Crystal & Space group & Theory & Mean ε2 of the transitions between bands from 800 to 2500 nm & Mean absorption of a small sphere in water from 700 to 1350 nm [μm² per μm³] & Mean absorption of a small sphere in water from 400 to 700 nm [μm² per μm³] \\
\hline
KCaBe4As4 & Cmmm & r2SCAN & 1.5 & 21.6 & 2.5 \\
HfTa15O35 & Pm & r2SCAN & 1.9 & 2.9 & 3.7 \\